Simulation summary

According to r2SCAN+rVV10, C11H13N5O4S (No. 2) has a minimum H–N interatomic distance of 1.01 Å, a minimum C–H interatomic distance of 1.08 Å, a minimum C–O interatomic distance of 1.32 Å, a minimum C–N interatomic distance of 1.33 Å, a C–C nearest-neighbor distance of 1.37 Å and a minimum O–S interatomic distance of 1.44 Å.

According to r2SCAN+U, SrPu(PO4)2 (C2/m) has an average QTAIM charge of Sr of 1.73 e, an average QTAIM charge of Pu of 2.67 e, an average QTAIM charge of P of 3.87 e and an average QTAIM charge of O of -1.52 e.